Calculated properties

Calculations on Ag3In3Bi2 (space group Pm) (+2% biaxial strain in the (001) plane, other dimensions held) with GGA-PBEsol yield a D(E) averaged from about 0.2 eV below to about 0.2 eV above E_F of 0.403 states/eV per atom, a strain energy of 6.684 meV atom⁻¹ and a mean in-plane stress σ_∥ (positive = tensile) of 2.113 GPa.